Computed values

| Compound | Method | Remark | Electronic energy of reaction [eV] | ΔG at 200 °C with each gas at 1 bar [eV] | ΔG at 300 °C with each gas at 1 bar [eV] | ΔG at 400 °C with each gas at 1 bar [eV] |
|---|---|---|---|---|---|---|
| the reaction MoHCp(CO)3(g) + 5/2 HCHO(g) → Mo(s) + 5/2 C2H2(g) + 11/2 CO(g) + 3 H2(g) | rev-vdW-DF2 | this method missed its lab check, putting depositions too far uphill | 9.17 | 3.21 | 2.14 | 1.06 |